Calculated properties

Task: estimate the DFT-r2SCAN result for Nb2VBi (P4/mmm).
Answer: D(E) averaged from about 0.4 eV below to about 0.4 eV above E_F 0.659 states/eV per atom and maximum zone-centre vibrational frequency of the computational cell 263.4 1/cm

Task: estimate the DFT-r2SCAN result for Mg2ZrIn5 (C222).
Answer: D(E) averaged from about 0.4 eV below to about 0.4 eV above E_F 0.444 states/eV per atom and maximum zone-centre vibrational frequency of the computational cell 203.4 1/cm

Q: What does DFT-r2SCAN give for ScSeO (Cmce)?
A: The D(E) averaged from about 0.4 eV below to about 0.4 eV above E_F is 0.165 states/eV per atom.

Task: estimate the vdW-DF3-opt1 result for Ba2CaScSb2 (P-4m2) (remark: doubtful: the average over energy may be far from the value at the Fermi level itself, and can even change the other way).
Answer: D(E) averaged from about 0.4 eV below to about 0.4 eV above E_F 1.313 states/eV per atom

Q: What does rSCAN give for ZrTiO2 (P321)?
A: The D(E) averaged from about 0.4 eV below to about 0.4 eV above E_F is 0.145 states/eV per atom.

Task: estimate the DFT-HSE06 result for IrPt5 (P4/mmm).
Answer: D(E) averaged from about 0.4 eV below to about 0.4 eV above E_F 1.049 states/eV per atom

Q: What does r2SCAN+SOC give for TaVAl (Imma)?
A: The D(E) averaged from about 0.4 eV below to about 0.4 eV above E_F is 0.756 states/eV per atom.

Q: What does DFT-r2SCAN give for Fe2CoB2 (P2/m)?
A: The D(E) averaged from about 0.4 eV below to about 0.4 eV above E_F is 0.579 states/eV per atom, the DOS spin polarization near E_F is -47.37 %, the maximum zone-centre vibrational frequency of the computational cell is 814.9 1/cm and the maximum local spin moment is 2.464 μ_B.